Simulation summary

Formula	Space group	Theory	Mean distance from Sn to its 5 nearest neighbours [Å]
Sn3S4Te2	C2/m, monoclinic	rVV10	2.725